First-principles data

When HfO2 (polar orthorhombic Pca2₁) doped with La on 6.25% of the cation sublattice and charge-balanced by vacancies on 1.56% of O sites (-2% biaxial strain relative to the polar phase's (001) plane, lowest-energy orientation for this phase, one Hf30La2O63 SQS cell) is calculated with DFT-r2SCAN (remark: not checked against measurements), the shortest lattice parameter of the pseudocubic cell is 4.956 Å, the intermediate axis length of the pseudocubic unit cell is 5.175 Å and the max(apc, bpc, cpc) is 5.301 Å.

When antipolar orthorhombic Pbca HfO2 with a barium cation fraction of 6.25% and a compensating oxygen-vacancy concentration of 3.12% of O sites (-2% biaxial strain relative to the polar phase's (111) plane, lowest-energy orientation for this phase, one Hf30Ba2O62 SQS cell) is calculated with DFT (LDA) (remark: not checked against measurements), the shortest lattice parameter of the pseudocubic cell is 4.916 Å, the intermediate axis length of the pseudocubic unit cell is 5.037 Å and the max(apc, bpc, cpc) is 5.192 Å.

When (La, Mo):ZrO2, antipolar orthorhombic Pbca, La/(all cations) = 12.5%, Mo/(all cations) = 6.25% (cell and ions relaxed to zero stress, single Zr26La4Mo2O64 SQS cell) is calculated with DFT (LDA) (remark: not checked against measurements), the shortest lattice parameter of the pseudocubic cell is 5.067 Å, the intermediate axis length of the pseudocubic unit cell is 5.099 Å and the max(apc, bpc, cpc) is 5.263 Å.

When antipolar orthorhombic (Pbca) Hf0.5Zr0.5O2 with Ga on 12.5% of the cation sites and compensating vacancies on 3.12% of the O sites (clamped to the polar phase's (111) plane at +2% biaxial strain, in its own lowest orientation, one quasi-random Hf14Zr14Ga4O62 cell) is calculated with DFT-PBEsol (remark: not checked against measurements), the shortest lattice parameter of the pseudocubic cell is 5.032 Å, the intermediate axis length of the pseudocubic unit cell is 5.085 Å and the max(apc, bpc, cpc) is 5.264 Å.

We ran DFT-r2SCAN on tetragonal (P42/nmc) Hf0.5Zr0.5O2 with La on 6.25% of the cation sites, Gd on 6.25% of the cation sites and compensating vacancies on 3.12% of the O sites (stress-free, one quasi-random Hf14Zr14La2Gd2O62 cell) (remark: not checked against measurements; the tetragonal cell has distorted in this method) and found that its shortest lattice parameter of the pseudocubic cell is 5.141 Å, its intermediate axis length of the pseudocubic unit cell is 5.145 Å and its max(apc, bpc, cpc) is 5.219 Å.

When HfO2 in the tetragonal P42/nmc phase with 6.25% barium and 12.5% tantalum substitution on the cation sublattice (cell and ions relaxed to zero stress, single Hf26Ta4Ba2O64 SQS cell) is calculated with r2SCAN+rVV10 (remark: not checked against measurements; the tetragonal cell is distorted, and is tetragonal only on average), the shortest lattice parameter of the pseudocubic cell is 5.106 Å, the intermediate axis length of the pseudocubic unit cell is 5.144 Å and the max(apc, bpc, cpc) is 5.204 Å.

When o-Hf0.5Zr0.5O2 (Pca2₁, polar) with 1.56% of O sites vacant and uncompensated (-2% biaxial strain relative to the polar phase's (111) plane, lowest-energy orientation for this phase, one Hf16Zr16O63 SQS cell) is calculated with DFT-PBEsol (remark: not checked against measurements), the shortest lattice parameter of the pseudocubic cell is 5.007 Å, the intermediate axis length of the pseudocubic unit cell is 5.013 Å and the max(apc, bpc, cpc) is 5.194 Å.

When ZrO2, orthorhombic Pbca, antipolar, V_O site fraction 3.12%, uncompensated (Zr32O62 cell, energetically most favorable orientation of this phase when held to the polar phase's (001) plane at 0% equibiaxial strain) is calculated with DFT-PBEsol (remark: not checked against measurements), the shortest lattice parameter of the pseudocubic cell is 5.020 Å, the intermediate axis length of the pseudocubic unit cell is 5.052 Å and the max(apc, bpc, cpc) is 5.254 Å.

We ran DFT (LDA) on antipolar orthorhombic Pbca HfO2 with an erbium cation fraction of 6.25% and a compensating oxygen-vacancy concentration of 1.56% of O sites (0% biaxial strain relative to the polar phase's (001) plane, lowest-energy orientation for this phase, one Hf30Er2O63 SQS cell) (remark: not checked against measurements) and found that its shortest lattice parameter of the pseudocubic cell is 4.991 Å, its intermediate axis length of the pseudocubic unit cell is 5.013 Å and its max(apc, bpc, cpc) is 5.193 Å.

We ran DFT (LDA) on Hf0.5Zr0.5O2 (polar orthorhombic Pca2₁) doped with Ba on 6.25% of the cation sublattice and charge-balanced by vacancies on 3.12% of O sites (+2% biaxial strain relative to the polar phase's (001) plane, lowest-energy orientation for this phase, one Hf15Zr15Ba2O62 SQS cell) (remark: not checked against measurements) and found that its shortest lattice parameter of the pseudocubic cell is 4.942 Å, its intermediate axis length of the pseudocubic unit cell is 5.092 Å and its max(apc, bpc, cpc) is 5.345 Å.

We ran DFT (LDA) on antipolar orthorhombic (Pbca) ZrO2 with Ca on 3.12% of the cation sites and Nb on 6.25% of the cation sites (stress-free, one quasi-random Zr29Nb2CaO64 cell) (remark: not checked against measurements) and found that its shortest lattice parameter of the pseudocubic cell is 4.982 Å, its intermediate axis length of the pseudocubic unit cell is 5.030 Å and its max(apc, bpc, cpc) is 5.208 Å.

When (Ge, Ti):ZrO2, antipolar orthorhombic Pbca, Ge/(all cations) = 6.25%, Ti/(all cations) = 6.25% (cell and ions relaxed to zero stress, single Zr28Ge2Ti2O64 SQS cell) is calculated with DFT (LDA) (remark: not checked against measurements), the shortest lattice parameter of the pseudocubic cell is 4.948 Å, the intermediate axis length of the pseudocubic unit cell is 5.003 Å and the max(apc, bpc, cpc) is 5.170 Å.

When antipolar orthorhombic (Pbca) HfO2 with Ca on 3.12% of the cation sites and Mo on 3.12% of the cation sites (stress-free, one quasi-random Hf30CaMoO64 cell) is calculated with DFT-PBEsol (remark: not checked against measurements), the shortest lattice parameter of the pseudocubic cell is 4.994 Å, the intermediate axis length of the pseudocubic unit cell is 5.052 Å and the max(apc, bpc, cpc) is 5.219 Å.

When antipolar orthorhombic (Pbca) HfO2 with Y on 6.25% of the cation sites, Gd on 6.25% of the cation sites and compensating vacancies on 3.12% of the O sites (stress-free, one quasi-random Hf28Y2Gd2O62 cell) is calculated with DFT-PBEsol (remark: not checked against measurements), the shortest lattice parameter of the pseudocubic cell is 5.055 Å, the intermediate axis length of the pseudocubic unit cell is 5.109 Å and the max(apc, bpc, cpc) is 5.217 Å.

When silver-doped Hf0.5Zr0.5O2, monoclinic P21/c polymorph, 6.25% cation-site substitution, 4.69% of O sites vacant as compensation (cell and ions relaxed to zero stress, single Hf15Zr15Ag2O61 SQS cell) is calculated with DFT-PBEsol (remark: not checked against measurements), the shortest lattice parameter of the pseudocubic cell is 5.120 Å, the intermediate axis length of the pseudocubic unit cell is 5.186 Å and the max(apc, bpc, cpc) is 5.303 Å.

We ran DFT-PBEsol on ZrO2 (polar orthorhombic Pca2₁) doped with Nd on 6.25% of the cation sublattice and charge-balanced by vacancies on 1.56% of O sites (+2% biaxial strain relative to the polar phase's (111) plane, lowest-energy orientation for this phase, one Zr30Nd2O63 SQS cell) (remark: not checked against measurements) and found that its shortest lattice parameter of the pseudocubic cell is 5.117 Å, its intermediate axis length of the pseudocubic unit cell is 5.140 Å and its max(apc, bpc, cpc) is 5.317 Å.

When monoclinic ZrO2, space group P21/c, with Ba on 3.12% and Mo on 3.12% of cation sites (cell and ions relaxed to zero stress, single Zr30BaMoO64 SQS cell) is calculated with r2SCAN+rVV10 (remark: not checked against measurements), the shortest lattice parameter of the pseudocubic cell is 5.143 Å, the intermediate axis length of the pseudocubic unit cell is 5.254 Å and the max(apc, bpc, cpc) is 5.273 Å.

When non-polar orthorhombic HfO2 (space group Pbcn) doped with 6.25 cat.% Sn (+2% biaxial strain relative to the polar phase's (001) plane, lowest-energy orientation for this phase, one Hf30Sn2O64 SQS cell) is calculated with DFT-PBEsol (remark: not checked against measurements), the shortest lattice parameter of the pseudocubic cell is 5.117 Å, the intermediate axis length of the pseudocubic unit cell is 5.339 Å and the max(apc, bpc, cpc) is 5.521 Å.

We ran DFT-PBEsol on tetragonal (P42/nmc) Hf0.5Zr0.5O2 with Y on 12.5% of the cation sites and F on 6.25% of the anion sites (stress-free, one quasi-random Hf14Zr14Y4O60F4 cell) (remark: not checked against measurements; the tetragonal cell has distorted in this method) and found that its shortest lattice parameter of the pseudocubic cell is 5.095 Å, its intermediate axis length of the pseudocubic unit cell is 5.127 Å and its max(apc, bpc, cpc) is 5.238 Å.

We ran DFT (LDA) on P42/nmc-phase ZrO2 whose cation sites are 3.12% Al and whose anion sites are 1.56% Cl (cell and ions relaxed to zero stress, single Zr31AlO63Cl SQS cell) (remark: not checked against measurements) and found that its shortest lattice parameter of the pseudocubic cell is 5.042 Å, its intermediate axis length of the pseudocubic unit cell is 5.042 Å and its max(apc, bpc, cpc) is 5.126 Å.

When Pca2₁ Hf0.5Zr0.5O2 with 12.5% Ce on the cation sites (+2% biaxial strain relative to the polar phase's (111) plane, lowest-energy orientation for this phase, one Hf14Zr14Ce4O64 SQS cell) is calculated with DFT-PBEsol (remark: not checked against measurements), the shortest lattice parameter of the pseudocubic cell is 5.132 Å, the intermediate axis length of the pseudocubic unit cell is 5.150 Å and the max(apc, bpc, cpc) is 5.319 Å.

We ran r2SCAN+rVV10 on Hf0.5Zr0.5O2 (polar orthorhombic Pca2₁) doped with Ba on 3.12% of the cation sublattice and charge-balanced by vacancies on 1.56% of O sites (+3% biaxial strain relative to the polar phase's (111) plane, lowest-energy orientation for this phase, one Zr16Hf15BaO63 SQS cell) (remark: not checked against measurements) and found that its shortest lattice parameter of the pseudocubic cell is 5.110 Å, its intermediate axis length of the pseudocubic unit cell is 5.138 Å and its max(apc, bpc, cpc) is 5.342 Å.

We ran DFT (LDA) on potassium-doped Hf0.5Zr0.5O2, monoclinic P21/c polymorph, 6.25% cation-site substitution, 4.69% of O sites vacant as compensation (cell and ions relaxed to zero stress, single Hf15Zr15K2O61 SQS cell) (remark: not checked against measurements) and found that its shortest lattice parameter of the pseudocubic cell is 5.065 Å, its intermediate axis length of the pseudocubic unit cell is 5.176 Å and its max(apc, bpc, cpc) is 5.254 Å.

When tetragonal (P42/nmc) Hf0.5Zr0.5O2 with uncompensated O vacancies on 3.12% of the O sites (-2% biaxial strain relative to the polar phase's (001) plane, lowest-energy orientation for this phase, one Hf16Zr16O62 SQS cell) is calculated with DFT-r2SCAN (remark: not checked against measurements), the shortest lattice parameter of the pseudocubic cell is 4.951 Å, the intermediate axis length of the pseudocubic unit cell is 5.156 Å and the max(apc, bpc, cpc) is 5.221 Å.

We ran DFT-r2SCAN on (Y, W):ZrO2, antipolar orthorhombic Pbca, Y/(all cations) = 12.5%, W/(all cations) = 6.25% (cell and ions relaxed to zero stress, single Zr26Y4W2O64 SQS cell) (remark: not checked against measurements) and found that its shortest lattice parameter of the pseudocubic cell is 5.077 Å, its intermediate axis length of the pseudocubic unit cell is 5.123 Å and its max(apc, bpc, cpc) is 5.288 Å.

We ran DFT-r2SCAN on monoclinic ZrO2 of space group P21/c doped with Al at a 6.25% cation-site fraction and H at a 3.12% anion-site fraction (cell and ions relaxed to zero stress, single Zr30Al2O62H2 SQS cell) (remark: not checked against measurements) and found that its shortest lattice parameter of the pseudocubic cell is 5.157 Å, its intermediate axis length of the pseudocubic unit cell is 5.180 Å and its max(apc, bpc, cpc) is 5.318 Å.

When antipolar Pbca-Hf0.25Zr0.75O2 with 3.12% of the host cations replaced by silicon (cell and ions relaxed to zero stress, single Zr24Hf7SiO64 SQS cell) is calculated with r2SCAN+rVV10 (remark: not checked against measurements), the shortest lattice parameter of the pseudocubic cell is 5.012 Å, the intermediate axis length of the pseudocubic unit cell is 5.074 Å and the max(apc, bpc, cpc) is 5.233 Å.

When antipolar orthorhombic Pbca HfO2 with a neodymium cation fraction of 6.25% and a compensating oxygen-vacancy concentration of 1.56% of O sites (-2% biaxial strain relative to the polar phase's (001) plane, lowest-energy orientation for this phase, one Hf30Nd2O63 SQS cell) is calculated with DFT-PBEsol (remark: not checked against measurements), the shortest lattice parameter of the pseudocubic cell is 4.940 Å, the intermediate axis length of the pseudocubic unit cell is 5.149 Å and the max(apc, bpc, cpc) is 5.252 Å.

When monoclinic (P21/c) ZrO2 with Sr on 6.25% of the cation sites and Ta on 12.5% of the cation sites (stress-free, one quasi-random Zr26Ta4Sr2O64 cell) is calculated with DFT-PBEsol (remark: not checked against measurements), the shortest lattice parameter of the pseudocubic cell is 5.145 Å, the intermediate axis length of the pseudocubic unit cell is 5.221 Å and the max(apc, bpc, cpc) is 5.292 Å.

We ran DFT-r2SCAN on Pca2₁ HfO2 with 12.5% Ti on the cation sites (-2% biaxial strain relative to the polar phase's (001) plane, lowest-energy orientation for this phase, one Hf28Ti4O64 SQS cell) (remark: not checked against measurements) and found that its shortest lattice parameter of the pseudocubic cell is 4.890 Å, its intermediate axis length of the pseudocubic unit cell is 5.134 Å and its max(apc, bpc, cpc) is 5.259 Å.

When ZrO2 in the tetragonal P42/nmc phase with 6.25% aluminum and 6.25% vanadium substitution on the cation sublattice (cell and ions relaxed to zero stress, single Zr28Al2V2O64 SQS cell) is calculated with DFT-r2SCAN (remark: not checked against measurements; the tetragonal cell is distorted, and is tetragonal only on average), the shortest lattice parameter of the pseudocubic cell is 5.076 Å.

When (Ge, Sn):ZrO2, antipolar orthorhombic Pbca, Ge/(all cations) = 3.12%, Sn/(all cations) = 3.12% (cell and ions relaxed to zero stress, single Zr30GeSnO64 SQS cell) is calculated with DFT-r2SCAN (remark: not checked against measurements), the shortest lattice parameter of the pseudocubic cell is 5.040 Å, the intermediate axis length of the pseudocubic unit cell is 5.088 Å and the max(apc, bpc, cpc) is 5.251 Å.